Computed values

Shear displacement by [001] across the (010) plane in O2Sn (P42/mnm) (interplanar spacing 0.92 Å at the slip plane) was studied in HSE06 on r2SCAN geometries (remark: not checked against measurements), where its γ_usf with in-plane atomic positions held fixed and relaxation along the plane normal equals 3387 mJ/m².

Within PBEsol on r2SCAN geometries, slip by 1/2[1-10] on (111) in InP (F-43m) (in the shuffle set, under 3% tensile strain along the plane's normal, counting the work against that constant stress) (remark: not checked against measurements) is found to have an unstable SFE with both in-plane and out-of-plane relaxation of 846 mJ/m².

Slip by 1/6[11-2] on the (111) plane in AsB (F-43m) (glide-set slip) was studied in HSE06 on r2SCAN geometries (remark: not checked against measurements), where its γ_usf with in-plane atomic positions held fixed and relaxation along the plane normal equals 2615 mJ/m² and its γ-surface energy at the full slip vector, atoms relaxed only perpendicular to the slip plane equals 51.5 mJ/m².

Within PBEsol on r2SCAN geometries, slip by 1/2[1-10] on the (110) plane in CoSi2 (Fm-3m) (interplanar spacing 1.88 Å at the slip plane) (remark: not checked against measurements) is found to have an unstable SFE with both in-plane and out-of-plane relaxation of 1183 mJ/m².

Slip by 1/3[1-100] on the (0001) plane in Hf (P63/mmc) (ε∥ = −2% (biaxial, in-plane, tension positive)) was studied in RPBE on r2SCAN geometries (remark: not checked against measurements), where its γ_usf with in-plane atomic positions held fixed and relaxation along the plane normal equals 408 mJ/m² and its γ-surface energy at the full slip vector, atoms relaxed only perpendicular to the slip plane equals 277 mJ/m².

Within HSE06 on r2SCAN geometries, slip by 1/2[1-10] on the (110) plane in GaP (F-43m) (remark: not checked against measurements) is found to have a γ_usf with in-plane atomic positions held fixed and relaxation along the plane normal of 1918 mJ/m².

Slip by 1/3[-12-10] on (10-10) in BN (P63mc) (between atomic planes 0.73 Å apart, between its closer planes) was studied in r2SCAN (remark: not checked against measurements), where its γ_usf with in-plane atomic positions held fixed and relaxation along the plane normal equals 4549 mJ/m², its fraction of the full slip at which the generalized stacking fault energy peaks, relaxed only along the normal equals 0.46 and its theoretical shear strength from the maximum slope of the γ-surface slip path, with relaxation only perpendicular to the slip plane equals 90.95 GPa.

Slip by 1/2[11-1] on the (112) plane in AlCo (Pm-3m) was studied in LDA on r2SCAN geometries (remark: not checked against measurements), where its γ_usf with in-plane atomic positions held fixed and relaxation along the plane normal equals 1488 mJ/m² and its γ-surface energy at the full slip vector, atoms relaxed only perpendicular to the slip plane equals 1572 mJ/m².

Within LDA on r2SCAN geometries, slip by 1/2[1-10] on (111) in PbTe (Fm-3m) (remark: not checked against measurements; the crystal is soft or unstable, so it depends on the cell's height) is found to have an unstable SFE with both in-plane and out-of-plane relaxation of 355 mJ/m².

Shear displacement by [001] across the (110) plane in AlNi (Pm-3m) was studied in r2SCAN (remark: not checked against measurements), where its unstable SFE with both in-plane and out-of-plane relaxation equals 804 mJ/m² and its position of the unstable stacking fault as a fraction of the slip vector (normal and lateral relaxation) equals 0.3.

Within r2SCAN, slip by [001] on (110) in CuZn (Pm-3m) (remark: not checked against measurements) is found to have an unstable SFE with both in-plane and out-of-plane relaxation of 443 mJ/m² and a position of the unstable stacking fault as a fraction of the slip vector (normal and lateral relaxation) of 0.74.

Within LDA on r2SCAN geometries, slip by 1/3[-1-123] on (11-22) in Zn (P63/mmc) (remark: not checked against measurements) is found to have a γ_usf with in-plane atomic positions held fixed and relaxation along the plane normal of 679 mJ/m².

Within RPBE on r2SCAN geometries, slip by 1/3[2-1-10] on the (01-11) plane in B2Hf (P6/mmm) (interplanar spacing 1.43 Å at the slip plane) (remark: not checked against measurements) is found to have a γ_usf with in-plane atomic positions held fixed and relaxation along the plane normal of 3870 mJ/m².

Within LDA on r2SCAN geometries, slip by 1/6[11-2] on the (111) plane in CSi (F-43m) (glide set, 3% normal compression of the slip plane, enthalpy-type fault energy at the fixed normal stress this strain produces) (remark: not checked against measurements) is found to have a γ_usf with in-plane atomic positions held fixed and relaxation along the plane normal of 3262 mJ/m² and a γ-surface energy at the full slip vector, atoms relaxed only perpendicular to the slip plane of 25.7 mJ/m².

Slip by 1/6[11-2] on the (111) plane in C (Fd-3m) (glide set, hole-doped to 2×10²⁰ h⁺/cm³) was studied in HSE06 on r2SCAN geometries (remark: not checked against measurements), where its γ_usf with in-plane atomic positions held fixed and relaxation along the plane normal equals 6085 mJ/m² and its γ-surface energy at the full slip vector, atoms relaxed only perpendicular to the slip plane equals 312 mJ/m².

Within LDA on r2SCAN geometries, shear displacement by [001] across the (100) plane in AlIr (Pm-3m) (remark: not checked against measurements) is found to have a γ_usf with in-plane atomic positions held fixed and relaxation along the plane normal of 1522 mJ/m².

Within LDA on r2SCAN geometries, shear displacement by [10-1] across the (101) plane in O2Ti (P42/mnm) (interplanar spacing 0.76 Å at the slip plane) (remark: not checked against measurements; the crystal is soft or unstable, so it depends on the cell's height) is found to have a γ_usf with in-plane atomic positions held fixed and relaxation along the plane normal of 2439 mJ/m².

Within r2SCAN, slip by 1/2[1-10] on (111) in GaSb (F-43m) (in the shuffle set, with 2×10²⁰ free holes per cm³) (remark: not checked against measurements) is found to have a γ_usf with in-plane atomic positions held fixed and relaxation along the plane normal of 1064 mJ/m², a fraction of the full slip at which the generalized stacking fault energy peaks, relaxed only along the normal of 0.5 and a theoretical shear strength from the maximum slope of the γ-surface slip path, with relaxation only perpendicular to the slip plane of 8.46 GPa.

Slip by 1/2[1-10] on the (110) plane in CdS (F-43m) was studied in PBEsol on r2SCAN geometries (remark: not checked against measurements), where its unstable SFE with both in-plane and out-of-plane relaxation equals 620 mJ/m².

Within r2SCAN, slip by 1/3[1-100] on the (0001) plane in OZn (P63mc) (glide set, biaxially stretched by 2% parallel to the slip plane) (remark: not checked against measurements) is found to have a γ_usf with in-plane atomic positions held fixed and relaxation along the plane normal of 946 mJ/m², a fraction of the full slip at which the generalized stacking fault energy peaks, relaxed only along the normal of 0.5, a theoretical shear strength from the maximum slope of the γ-surface slip path, with relaxation only perpendicular to the slip plane of 16.11 GPa and a γ-surface energy at the full slip vector, atoms relaxed only perpendicular to the slip plane of 102 mJ/m².

Shear displacement by [100] across the (001) plane in NiSi2 (Fm-3m) (interplanar spacing 1.35 Å at the slip plane) was studied in LDA on r2SCAN geometries (remark: not checked against measurements), where its unstable SFE with both in-plane and out-of-plane relaxation equals 1487 mJ/m².

Within HSE06 on r2SCAN geometries, slip by 1/6[11-2] on the (111) plane in GaN (F-43m) (twinning-type slip in the glide set, adjacent to an intrinsic stacking fault) (remark: not checked against measurements) is found to have a γus (normal relaxation only, referenced to perfect crystal) of 1822 mJ/m² and a γ at the end point of the slip curve, zero at the perfect crystal, atoms relaxed only perpendicular to the slip plane of -72.0 mJ/m².

Slip by 1/2[1-10] on the (111) plane in SZn (F-43m) (on the shuffle plane, 3% out-of-plane compression, constant-stress work term included) was studied in HSE06 on r2SCAN geometries (remark: not checked against measurements), where its unstable SFE with both in-plane and out-of-plane relaxation equals 781 mJ/m².

Within PBEsol on r2SCAN geometries, slip by 1/2[1-10] on the (111) plane in AlP (F-43m) (glide-set slip) (remark: not checked against measurements) is found to have a γ_usf with in-plane atomic positions held fixed and relaxation along the plane normal of 4144 mJ/m².

Slip by 1/6[11-2] on the (111) plane in AlSb (F-43m) (glide set, biaxially stretched by 2% parallel to the slip plane) was studied in HSE06 on r2SCAN geometries (remark: not checked against measurements), where its γ_usf with in-plane atomic positions held fixed and relaxation along the plane normal equals 1059 mJ/m² and its γ-surface energy at the full slip vector, atoms relaxed only perpendicular to the slip plane equals 36.4 mJ/m².

Within r2SCAN, slip by 1/6[11-2] on the (111) plane in Cu (Fm-3m) (2% biaxial tensile strain in the plane) (remark: not checked against measurements) is found to have a γ_usf with in-plane atomic positions held fixed and relaxation along the plane normal of 204 mJ/m², a fraction of the full slip at which the generalized stacking fault energy peaks, relaxed only along the normal of 0.53, a theoretical shear strength from the maximum slope of the γ-surface slip path, with relaxation only perpendicular to the slip plane of 4.07 GPa and a γ-surface energy at the full slip vector, atoms relaxed only perpendicular to the slip plane of 57.0 mJ/m².

Slip by 1/2[1-10] on (001) in TiGe2 (Fddd) (between atomic planes 2.19 Å apart, axes b < a < c) was studied in r2SCAN (remark: not checked against measurements), where its γ_usf with in-plane atomic positions held fixed and relaxation along the plane normal equals 1189 mJ/m², its fraction of the full slip at which the generalized stacking fault energy peaks, relaxed only along the normal equals 0.25 and its theoretical shear strength from the maximum slope of the γ-surface slip path, with relaxation only perpendicular to the slip plane equals 14.77 GPa.

Shear displacement by [010] across the (001) plane in GeNi (Pnma) (slip between adjacent atomic layers 1.00 Å apart, cell setting with b < a < c) was studied in LDA on r2SCAN geometries (remark: not checked against measurements), where its unstable SFE with both in-plane and out-of-plane relaxation equals 1239 mJ/m².

Slip by 1/2[1-10] on (111) in GaAs (F-43m) (in the shuffle set, under 2% compressive biaxial strain in the plane) was studied in r2SCAN (remark: not checked against measurements), where its γ_usf with in-plane atomic positions held fixed and relaxation along the plane normal equals 1313 mJ/m², its fraction of the full slip at which the generalized stacking fault energy peaks, relaxed only along the normal equals 0.5 and its theoretical shear strength from the maximum slope of the γ-surface slip path, with relaxation only perpendicular to the slip plane equals 11.22 GPa.

Within r2SCAN, slip by 1/3[-12-10] on (10-10) in AlN (P63mc) (between atomic planes 1.79 Å apart, with 10×10²⁰ free holes per cm³) (remark: not checked against measurements) is found to have a γ_usf with in-plane atomic positions held fixed and relaxation along the plane normal of 2716 mJ/m², a fraction of the full slip at which the generalized stacking fault energy peaks, relaxed only along the normal of 0.5 and a theoretical shear strength from the maximum slope of the γ-surface slip path, with relaxation only perpendicular to the slip plane of 27.91 GPa.

Slip by 1/3[2-1-10] on (0001) in Be (P63/mmc) was studied in RPBE on r2SCAN geometries (remark: not checked against measurements), where its γ_usf with in-plane atomic positions held fixed and relaxation along the plane normal equals 1547 mJ/m².

Within PBEsol on r2SCAN geometries, slip by 1/2[110] on the (001) plane in Ag (Fm-3m) (remark: not checked against measurements) is found to have a γ_usf with in-plane atomic positions held fixed and relaxation along the plane normal of 531 mJ/m².